MoRu [P4/mmm]
functional: r2SCAN+rVV10
D(E) averaged from about 0.2 eV below to about 0.2 eV above EF: 1.002 states/eV per atom
mean Fermi velocity ⟨vF⟩: 6.273 10⁵ m/s

ordered TiTa0.5Nb0.5N2 [R3m]
functional: PET-OMAD-S (machine-learned potential)
V/N: 10 A^3/atom

ordered Sn0.5Si0.5O2 [P2]
functional: PBE
arithmetic mean of the Voigt and Reuss shear moduli: 17.76 GPa
Young's modulus (Voigt–Reuss–Hill average): 43.05 GPa
νH: 0.212
longitudinal wave velocity of the polycrystalline aggregate: 3.634 km s⁻¹
polycrystalline transverse sound velocity: 2.197 km s⁻¹

VSn3S8, 2D form, both in-plane lattice constants changed by +3%
functional: rSCAN
remark: doubtful: the cells may be in different spin or electronic states, so their differences needn't come from the stated change
electron work function: 6.8 eV